First-principles data

According to r2SCAN, vacancy-mediated Rh diffusion in hexagonal MoP [P-6m2] (substitutional on the P site, paired with V_P) has a rhodium Bader net charge in the minimum-energy state of -0.41 e, a μ(Rh) in the lowest-energy state of 0 Bohr magnetons, a relaxation volume in the lowest-energy state of -3.0 Å³, a shortest Rh–P interatomic distance in the most stable configuration of 2.34 angstrom and a shortest Rh–Mo interatomic distance in the most stable configuration of 2.51 angstrom.

According to r2SCAN, Rh migration by the interstitial mechanism in NbSi2 [P6222] has a rhodium Bader net charge in the minimum-energy state of -2.44 e, a μ(Rh) in the lowest-energy state of 0 Bohr magnetons, a relaxation volume in the lowest-energy state of 20.8 Å³, a shortest Rh–Si interatomic distance in the most stable configuration of 2.20 angstrom and a shortest Rh–Nb interatomic distance in the most stable configuration of 2.74 angstrom.